a-Si₃N₄ with 4.3 NH₂/nm² and 4.3 NH/nm², etch step (*N)SiF3 + HF(g) + H2O(g) → *NH + H2O(g) + SiF4(g) (HF breaking the last Si-N back bond, with H2O as the proton's relay; once the site has reacted with 2 HF), at the Si that starts bonded to F at 1.58, F at 1.58, F at 1.58 and N at 1.67 Å, whose 1.67 Å bond breaks, 1.16 nm² cell
functional: HSE06-D3(BJ)//r²SCAN+rVV10
remark: not checked against measurements; a proton is already shared or passed in the adsorbed state; one patch of a glass that a learned potential made; one site of one small amorphous model; the surface is metastable, as it has a lower form
total adsorption energy of the two co-adsorbed reactants (negative for exothermic adsorption): -1.31 eV